Crystal & Case & Method & Shortest O-Ru distance [Å] & Bader charge of the O solute [e] & Voronoi volume of the O solute [Å³] \\
\hline
asymmetric 53° grain boundary (12 -10 -2 3)/(-4 -6 10 13) in hcp Ru with interstitial O & ML-potential energy ranking 100 of 161 (1 = lowest energy), solute loading 0.77 atoms per nm² & DFT (r2SCAN) & 1.91 & -0.99 & 10.5 \\